SrYScTe4 (P2/m), electron carriers by HSE06 with spin–orbit coupling => thermopower at room temperature for a doping level of 1e+18 cm⁻³ -438 μV K⁻¹, thermopower at room temperature for a doping level of 1e+19 cm⁻³ -247 μV K⁻¹, thermopower at room temperature for a doping level of 1e+20 cm⁻³ -104 μV K⁻¹, thermopower at room temperature for a doping level of 1e+21 cm⁻³ -37 μV K⁻¹
Ca2AuAs (Fm-3m) by r²SCAN => high-frequency dielectric constant 27.4, ionic permittivity 22.2, refractive index n 5.23, optical anisotropy Δn 0.000, electronic zero-frequency reflectivity R(0) 0.461, electronic polarizability 20.2 Å³ per formula unit
Mg2CdSe3 (Cc) by r2SCAN+rVV10 and r2SCAN => frequency of the strongest IR mode 282 cm^-1, highest infrared intensity among the vibrational modes 355 km/mol, sum of IR intensities 1434 km/mol, maximum polar-mode LO frequency ωLO 327 cm^-1
SrPdGe3 (I4mm) by r²SCAN => highest phonon energy ħω_max 28 meV